BEEF-vdW on rescaled rev-vdW-DF2 geometries gives inward diffusion of S at the stepped Rh(211) surface (1.4 S atoms/nm², from its most stable site up to 2.15 Å deep to that 2.15 to 4.3 Å deep) (remark: not checked against measurements; a host atom moved far off its site; the saddle leads to a state with a displaced host atom; not the effective barrier, as the route passes a lower minimum that would trap the atom) an energy of the saddle point relative to the starting site (without zero-point energy) of 2.16 eV.
r²SCAN+rVV10 on rescaled rev-vdW-DF2 geometries predicts that O out-diffusion at the Ir(111) surface (adsorbed oxygen at 5.2 atoms per nm² (3 per cell), only the most loosely bound atom below the surface, moving from its most favorable site between 2.15 and 4.3 Å deep to the most favorable one at most 2.15 Å deep) (remark: not checked against measurements; not the effective barrier, as the route passes a lower minimum that would trap the atom) has an energy of the saddle point relative to the starting site (without zero-point energy) of 2.07 eV.
BEEF-vdW on rescaled rev-vdW-DF2 geometries gives outward diffusion of S at the stepped Mo(321) surface (1.8 S atoms/nm², from its most stable site 2.15 to 4.3 Å deep to that on the surface) (remark: not checked against measurements; metastable, as a structure with a displaced host atom lies over 1 eV lower; the saddle leads to a state with a displaced host atom; not the effective barrier, as the route passes a lower minimum that would trap the atom) an energy of the saddle point relative to the starting site (without zero-point energy) of 0.40 eV.
RPBE on rescaled rev-vdW-DF2 geometries gives diffusion of P toward the bulk at the Al/Sc-terminated Al3Sc(111) surface (1.1 × 10¹⁴ P atoms/cm², migration from the most favorable site no deeper than 2.15 Å to the most favorable one 2.15–4.3 Å deep) (remark: not checked against measurements; a host atom moved far off its site; metastable, as a structure with a displaced host atom lies over 1 eV lower; the saddle leads to a state with a displaced host atom; not the effective barrier, as the route passes a lower minimum that would trap the atom) an energy of the saddle point relative to the starting site (without zero-point energy) of 1.06 eV.
RPBE on rescaled rev-vdW-DF2 geometries gives outward O diffusion at Al3Ta(110) (Al-terminated) (1.4 O nm⁻², initial state: lowest-energy site 2.15–5 Å deep, final state: lowest-energy site ≤ 2.15 Å deep) (remark: not checked against measurements; not the effective barrier, as the route passes a lower minimum that would trap the atom) an energy of the saddle point relative to the starting site (without zero-point energy) of 0.42 eV.
RPBE on rescaled rev-vdW-DF2 geometries predicts that outward diffusion of F at the Co/Si-terminated CoSi(100) surface (the most weakly bound atom of an adsorbed layer of 5.1 F atoms/nm² (4 per cell), with the others left on the surface, from its most stable site 2.15 to 4.3 Å deep to that up to 2.15 Å deep) (remark: not checked against measurements; metastable, as a structure with a displaced host atom lies lower; the saddle leads to a state with a displaced host atom; not the effective barrier, as the route passes a lower minimum that would trap the atom) has an energy of the saddle point relative to the starting site (without zero-point energy) of 0.48 eV.